Simulation summary

## HfSiO4 in I41/amd, Au on Hf's site
r2SCAN meta-GGA results
minimum Au–O interatomic distance in charge state +3: 1.98 Å
gold displacement from the lattice site in the +3 charge state: 0.43 Å
minimum Au–O interatomic distance in charge state +1: 2.02 Å
gold displacement from the lattice site in the +1 charge state: 0.41 Å
minimum Au–O interatomic distance in charge state 0: 2.02 Å
gold displacement from the lattice site in the 0 charge state: 0.33 Å

## normal spinel magnesium aluminate, gold incorporated on the aluminum sublattice (Au_Al)
DD-RSH-CAM results
remark: this charge state isn't settled
minimum Au–O interatomic distance in charge state +2: 1.95 Å
gold displacement from the lattice site in the +2 charge state: 0.01 Å
minimum Au–O interatomic distance in charge state +1: 1.98 Å
gold displacement from the lattice site in the +1 charge state: 0.00 Å
minimum Au–O interatomic distance in charge state 0: 1.98 Å
gold displacement from the lattice site in the 0 charge state: 0.00 Å

## alpha-tellurium dioxide, gold interstitial (Au_i)
r2SCAN meta-GGA results
remark: this charge state isn't settled
minimum Au–O interatomic distance in charge state -3: 2.45 Å